First-principles data

- Cd₆GeO₈ (Fm3̄m, cubic): r2SCAN phonon thermal conductivity κph in the direction where it is highest, from the Boltzmann equation with r2SCAN at 300 K 5.01 W m⁻¹ K⁻¹
- B1 scandium antimonide: r2SCAN total magnetic moment per atom 0.0 Bohr magnetons per atom
- CoSn(PO4)2 (C2/m): r2SCAN+U computed smallest direct gap 3.39 eV, computed Eg (with SOC) 3.36 eV
- TiMo7 (P4/mmm): r2SCAN average interband ε2 from 800 to 2500 nm 39.9, spectrally averaged (700–1350 nm) volume-normalised absorption of a small nanosphere in water 3.6 μm² per μm³, spectrally averaged (400–700 nm) volume-normalised absorption of a small nanosphere in water 9.9 μm² per μm³